{"compound": "Cu2Mg3O5", "space_group": "C2, monoclinic", "method": "PBEsol+DMFT at 600 K, paramagnetic", "largest instantaneous local moment along one axis by DMFT [μB]": 0.94, "paramagnet's largest lasting local moment along one axis by DMFT [μB]": 0.87}
{"compound": "K2Co(SeO4)2·2H2O", "space_group": "P-1, triclinic", "method": "PBEsol+DMFT at 600 K, paramagnetic", "largest instantaneous local moment along one axis by DMFT [μB]": 2.90, "paramagnet's largest lasting local moment along one axis by DMFT [μB]": 2.90, "gap of the paramagnet by DMFT [eV]": 3.4}
{"compound": "Fe5O7", "space_group": "Cm, monoclinic", "method": "PBEsol+DMFT at 600 K, paramagnetic", "largest instantaneous local moment along one axis by DMFT [μB]": 4.79, "paramagnet's largest lasting local moment along one axis by DMFT [μB]": 4.76}
{"compound": "MnSi2B2O8", "space_group": "P-31c, trigonal", "method": "PBEsol+DMFT at 600 K, paramagnetic", "largest instantaneous local moment along one axis by DMFT [μB]": 4.91, "paramagnet's largest lasting local moment along one axis by DMFT [μB]": 4.90, "gap of the paramagnet by DMFT [eV]": 6.8}
{"compound": "CuB2O4", "space_group": "P-1", "experiment": "CuB2O4 (I-42d): optical gap 3.8 eV (onset of charge-transfer absorption; weaker crystal-field absorption at 1.35-2.5 eV)", "method": "r²SCAN+DMFT at 600 K, paramagnetic", "largest instantaneous local moment along one axis by DMFT [μB]": 0.95, "paramagnet's largest lasting local moment along one axis by DMFT [μB]": 0.90, "gap of the paramagnet by DMFT [eV]": 4.4}
{"compound": "iron(II) oxide", "space_group": "Immm, orthorhombic", "method": "PBEsol+DMFT at 600 K, paramagnetic", "largest instantaneous local moment along one axis by DMFT [μB]": 3.87, "paramagnet's largest lasting local moment along one axis by DMFT [μB]": 3.85, "gap of the paramagnet by DMFT [eV]": 2.3}
{"compound": "MnZn2As2", "space_group": "Ima2, orthorhombic", "method": "r²SCAN+DMFT at 600 K with a fixed double counting, paramagnetic", "largest instantaneous local moment along one axis by DMFT [μB]": 4.07, "paramagnet's largest lasting local moment along one axis by DMFT [μB]": 3.99}
{"compound": "CrTiMoO6", "space_group": "Cmmm, orthorhombic", "method": "PBEsol+DMFT at 600 K, paramagnetic", "largest instantaneous local moment along one axis by DMFT [μB]": 3.08, "paramagnet's largest lasting local moment along one axis by DMFT [μB]": 2.90, "gap of the paramagnet by DMFT [eV]": 0.0}
{"compound": "MnVO3", "space_group": "Cmcm, orthorhombic", "method": "PBEsol+DMFT at 600 K, paramagnetic", "largest instantaneous local moment along one axis by DMFT [μB]": 4.84, "paramagnet's largest lasting local moment along one axis by DMFT [μB]": 4.82, "gap of the paramagnet by DMFT [eV]": 1.8}
{"compound": "Ti2Si2O7", "space_group": "P21/c", "method": "r²SCAN+DMFT at 600 K, paramagnetic", "largest instantaneous local moment along one axis by DMFT [μB]": 1.28, "paramagnet's largest lasting local moment along one axis by DMFT [μB]": 0.99, "gap of the paramagnet by DMFT [eV]": 2.5}
{"compound": "RuRe2O6", "space_group": "P321", "method": "r²SCAN+DMFT at 600 K, paramagnetic", "largest instantaneous local moment along one axis by DMFT [μB]": 1.31, "paramagnet's largest lasting local moment along one axis by DMFT [μB]": 0.10, "paramagnet's gap by DMFT [eV]": 0.0}